With MACE-MPA-0 (machine-learned potential), we obtain for tetragonal Ba$_{5}$In in P4/mmm, no. 123 (+2.4% equibiaxial strain in (100), other strain components zero) a lowest zone-centre optic mode frequency (negative when imaginary) of 24.63 cm⁻¹.
With r2SCAN meta-GGA, we obtain for orthorhombic Ti$_{3}$NiN in Cmcm, no. 63 a lowest zone-centre optic mode frequency (negative when imaginary) of 146.1 cm⁻¹.
Calculations on rhombohedral V$_{3}$Mo$_{2}$ in R-3m, no. 166 (at 6 GPa) with HSE06 hybrid DFT yield a lowest zone-centre optic mode frequency (negative when imaginary) of 214.5 cm⁻¹.
Calculations on orthorhombic Ga$_{3}$AlP$_{2}$As$_{2}$ in Pmm2, no. 25 (at 0.5 GPa) with r2SCAN meta-GGA yield a lowest zone-centre optic mode frequency (negative when imaginary) of 74.22 cm⁻¹, an average ε$_{∞}$ of 9.570 and a directionally averaged long-wavelength refractive index of 3.094.